{"formula": "Heusler InZrPd₂", "xc": "r2SCAN meta-GGA", "K_0 [GPa]": 152}
{"formula": "tetragonal Na₄AsI", "sg": "I4₁/amd", "xc": "r2SCAN+rVV10", "magnetic moment per atom [μ_B/atom]": 0.00}
{"formula": "orthorhombic WTiB₃", "sg": "Cmcm", "xc": "DFT (PBE)", "density [g/cc]": 9.42, "signed distance to the hull of all other phases (positive above) [meV atom⁻¹]": 0, "E_coh [eV/atom]": 7.27, "electronic DOS g(E_F) [per eV per atom]": 0.27}
{"formula": "orthorhombic Co₂CaB₂", "sg": "Cccm", "xc": "r2SCAN meta-GGA", "calculated band gap [eV]": 0.00}
{"formula": "hexagonal ScCsI₃", "sg": "P6₃/mmc", "xc": "r2SCAN+rVV10", "calculated band gap [eV]": 0.00}
{"formula": "hexagonal BeNdRbO₃", "sg": "P6₃/mmc", "case": "compare: mixture", "xc": "PBE against the same mixture", "PBE energy relative to the mixture of competing phases [meV atom⁻¹]": 70}
{"formula": "rhombohedral titanyl fluoride (TiOF₂)", "sg": "R-3", "xc": "r2SCAN meta-GGA", "volume [Å³ per atom]": 17.5}
{"formula": "hexagonal InPd₂La", "sg": "P6₃/mmc", "xc": "r2SCAN meta-GGA", "density [g/cc]": 8.76, "signed distance to the hull of all other phases (positive above) [meV atom⁻¹]": -9, "E_coh [eV/atom]": 4.48, "electronic DOS g(E_F) [per eV per atom]": 0.49}